Computed values

| compound | symmetry | case | functional | remark | result |
|---|---|---|---|---|---|
| HfSSe | - | two-dimensional (2D) nanosheet, both in-plane lattice constants changed by +2.4% | PW91 | doubtful | electron affinity 4.99 eV |
| NaClF2 | R-3m | - | PBEsol+D3 | - | formation energy -1.62 eV/atom |
| GeC2O6 | C222 | - | MACE-MPA-0 (machine-learned potential) | without LO-TO splitting | highest zone-center phonon frequency 1123 cm-1 |
| sodium gold antimonide NaAu4Sb2 | R-3m | - | r²SCAN | - | density 10.96 g/cm³; mean distance to the nearest neighbour 2.825 Å; lattice constant a 4.636 Å; lattice constant c 25.76 Å; mean distance from the Au site to its first shell of neighbours 3.078 Å |